Computed values

compound; symmetry; method; L*; CIE 1976 a* coordinate; b* coordinate in CIELAB colour space; chroma (C*_ab)
NbWMn4; F-43m; r2SCAN meta-GGA; 80; 0.00; 2; 2
AgMgSc2; Fm-3m; r2SCAN meta-GGA; 75; -7; 1; 7
CoMgY2La; P4/mmm; r2SCAN meta-GGA; 79; 1; 4; 4
La2Ni; Cmcm; r2SCAN meta-GGA; 82; -1; 4; 4
LaPtZnGa2; Imm2; r2SCAN meta-GGA; 80; 2; 9; 10
V3W2Mo; Cmmm; r2SCAN meta-GGA; 80; 0.00; 2; 3
AlAu4Y2; R-3m; r2SCAN meta-GGA; 76; 1; 6; 6
Au5Zn; P4/mmm; r2SCAN meta-GGA; 89; 8; 23; 25
Sc4AgGa2Al; R-3m; r2SCAN meta-GGA; 78; 2; 3; 3
AlPt3; P4/mbm; r2SCAN meta-GGA; 81; 2; -4; 4
BaCuZn; P63/mmc; r2SCAN meta-GGA; 84; 0.00; 9; 9
BaRh2Sn2; P4/nmm; r2SCAN meta-GGA; 79; -4; 8; 8
PdSbS; Pca21; r2SCAN meta-GGA; 74; 2; 4; 4
RuCo3; P-6m2; r2SCAN meta-GGA; 88; 1; 1; 1
Sn9InLa2; P4/mmm; r2SCAN meta-GGA; 90; 0.00; 3; 3
Ni4EuB; P6/mmm; r2SCAN meta-GGA; 81; -2; 4; 4
Y3Cu7Zn2; R-3m; r2SCAN meta-GGA; 84; 0.00; 9; 9
In2RhLa8; C2/m; r2SCAN meta-GGA; 82; 0.00; 0.00; 0.00
CaIr6Al12; R-3m; r2SCAN meta-GGA; 70; -3; -1; 3
SnAu3Mg; Pmmn; r2SCAN meta-GGA; 90; 0.00; 5; 5
Au2Pd8Ta; C2/m; r2SCAN meta-GGA; 84; 0.00; 4; 4
Ta2BP; P63/mmc; r2SCAN meta-GGA; 74; 2; 1; 3
MoTi2P2; P4/mbm; r2SCAN meta-GGA; 78; 2; 5; 5
In6AuCa; P4/mmm; r2SCAN meta-GGA; 86; -1; -2; 3